We ran HSE06 on KLuMg4S6 (#166) and found that its heat of formation is -1.71 eV atom⁻¹.